We ran ωB97M-V/SMD//B3LYP-D4 on the first transition state in the aqueous oxidation of the Si-H bond of Si(SiH3)F2-H (a cluster model of silicon) by H2O2 with F⁻ (3 further explicit waters, etchant at 1 mol/L, its parts already together, multistep oxidation; at this point: Si-O forms and H transfer) and found that its Si-H Wiberg bond order (bond to the leaving group) is 0.87, its intrinsic atomic orbital charge on the central Si is 1.31 e, its intrinsic atomic orbital charge on the leaving H is -0.19 e and its Si-O Wiberg bond order (forming bond) is 0.22.